Computed values

titanium diselenide, two-dimensional structure, parallel bilayer, Se-on-Ti stacking | r²SCAN+D3(BJ) | electronic DOS in a window of about ±0.2 eV centered on the Fermi energy 0.234 states/eV per atom | bilayer binding energy 0.357 J/m2
orthorhombic TiTaSiGe (space group No. 25) | r2SCAN meta-GGA | electronic DOS in a window of about ±0.4 eV centered on the Fermi energy 0.451 states/eV per atom
orthorhombic Hf2Zr2H7O (space group No. 35), superlattice, 1/1 stacking | DFT (PBE) (remark: doubtful) | electronic DOS in a window of about ±0.4 eV centered on the Fermi energy 0.291 states/eV per atom
silicon, two-dimensional structure, parallel-stacked bilayer with Si in the hollow position | rev-vdW-DF2 | calculated energy band gap 0.00 eV
tetragonal NiAuMgZn (space group No. 123), superlattice, 1/1 stacking | MACE-MPA-0 (machine-learned potential) | E_form -0.28 eV/atom
BiSbSTe2, two-dimensional structure, bilayer, 0° twist, Te atop Te | HSE06@PBE | calculated energy band gap 1.00 eV
hexagonal Zr2MoWN4 (space group No. 187), superlattice, 3/3 stacking | DFT (PBE) | ρ 8.323 g/cm^3 | nearest-neighbor distance averaged over all atoms 2.120 Å | lattice parameter a 3.671 Å | lattice constant c 26.57 Å | mean separation ⟨d⟩ between tungsten and its 5 closest neighbors 2.149 Å | mean separation ⟨d⟩ between molybdenum and its 5 closest neighbors 2.166 Å
B2 cesium bromide | AM05 | calculated energy band gap 4.35 eV; vs observed: band gap 7.18 eV
PtNiSiGe (space group Pm), 1 + 1 superlattice | DFT-LDA | electronic DOS in a window of about ±0.4 eV centered on the Fermi energy 0.290 states/eV per atom
carbon, two-dimensional structure | DFT-LDA (remark: doubtful) | workfunction 4.48 eV
TaWMo2As2P2 (space group Pm), 1 + 1 superlattice | r2SCAN meta-GGA | electronic DOS in a window of about ±0.4 eV centered on the Fermi energy 0.443 states/eV per atom
SnSSe, two-dimensional structure, bilayer, 0° twist, Se atop Se | r²SCAN+D3(BJ) (remark: doubtful) | EA 5.55 eV